Calculated properties

Crystal; Space group; Theory; Result
Hg2BeTe3; Cmc2_1, #36; r²SCAN; "G 20 GPa; E 52 GPa"
Ag2CdSiTe3Se; P1, #1; r2SCAN+rVV10; formation energy per atom -0.24 eV/atom
GdB3O6; C2/c; r²SCAN; formation energy per atom -2.94 eV/atom
CaZrMn4Si4; P4/mmm, #123; r²SCAN; "maximum magnetic moment on an individual atom 2.38 μ_B; net magnetization 0.00 T; absolute DOS spin polarization at E_F 0.00 %; energy of the lowest non-ferromagnetic order relative to the ferromagnetic state -20 meV per magnetic atom"
Ta3Ga2N; P4_132, #213; r²SCAN; "G 113 GPa; E 291 GPa"
BiSeI; Pnma, #62; r2SCAN+rVV10; "G 10 GPa; E 25 GPa"
PbCu2Se2S(001); Cmc2_1, #36; r²SCAN; surface energy γ 0.23 J m-2
SrAgSF; P4/nmm; AFQMC on cohesion (with the RPA's size correction); "auxiliary-field QMC cohesive energy E_coh 4.327 eV/atom; relative correlation contribution to the cohesive energy 33 %"